DFT results

vdW-DF-cx predicts that Hf$_{3}$Sn$_{2}$Zr [P$\bar{4}$m2] has a density of states within about 0.2 eV of the Fermi level of 0.682 states/eV per atom. MN12-L predicts that CuSb$_{3}$Ta$_{2}$ [P$\bar{4}$m2] (on the lattice of CuZr2Sb3) has a density of states within about 0.2 eV of the Fermi level of 0.595 states/eV per atom. r²SCAN gives Au$_{3}$BaGa$_{2}$ [P6/mmm] (on the lattice of BaPd3Ga2) a density of states within about 0.2 eV of the Fermi level of 0.460 states/eV per atom, a Drude plasma energy (mean over directions) of 5.600 eV, a Drude plasma energy (in the basal plane) of 4.224 eV, a Drude plasma energy (along c) of 7.642 eV, a resistivity times mean free path, ρλ (mean over directions) of 13.05 10⁻¹⁶ Ω m² and a resistivity times mean free path, ρλ (in the basal plane) of 17.28 10⁻¹⁶ Ω m². mBEEF predicts that Ag$_{5}$Sn [R32] has a density of states within about 0.2 eV of the Fermi level of 0.272 states/eV per atom. HSEsol+SOC predicts that AgCuPt [P3m1] has a density of states within about 0.2 eV of the Fermi level of 0.278 states/eV per atom and a mean Fermi velocity of 10.30 10⁵ m/s. r²SCAN gives InAg2Sb [Pmmm] (remark: doubtful: it relaxed to a cell whose proportions differ from the given one's by over 8%) a density of states within about 0.2 eV of the Fermi level of 0.389 states/eV per atom and a mean Fermi velocity of 8.949 10⁵ m/s. BLYP gives FeAgNi [I4mm] (on the lattice of FeRhNi) a density of states within about 0.2 eV of the Fermi level of 0.866 states/eV per atom, a mean Fermi velocity of 3.270 10⁵ m/s, a spin polarisation near the Fermi level of -66.63 % and a largest spin moment on one atom of 2.539 μB. HISS gives AlGa$_{2}$Mo$_{3}$Sb$_{3}$ [Fmm2] (-2.4% biaxial strain in the (100) plane, other dimensions held) a density of states within about 0.2 eV of the Fermi level of 0.045 states/eV per atom, an energy relative to the unstrained cell of 29.32 meV/atom and a mean in-plane stress, positive in tension of -12.56 GPa. DFT-LDA predicts that Hf$_{2}$PtTe$_{6}$ [P$\bar{3}$m1] has a density of states within about 0.2 eV of the Fermi level of 0.288 states/eV per atom. MS-PBEl predicts that NTi$_{6}$ [P$\bar{3}$1m] (+1% biaxial strain in the (0001) plane) has a density of states within about 0.2 eV of the Fermi level of 0.747 states/eV per atom, an energy relative to the unstrained cell of 2.631 meV/atom and a mean in-plane stress, positive in tension of 2.821 GPa. HSE gives FeSi-type AlPt (+2.25% shear strain between [110] and [001]) a density of states within about 0.2 eV of the Fermi level of 0.154 states/eV per atom, an energy relative to the unstrained cell of 1.915 meV/atom and a shear stress of 1.924 GPa. revTPSS gives Se$_{6}$SnTaTi [P3m1] (+1% biaxial strain in the (10-10) plane) a density of states within about 0.2 eV of the Fermi level of 0.346 states/eV per atom.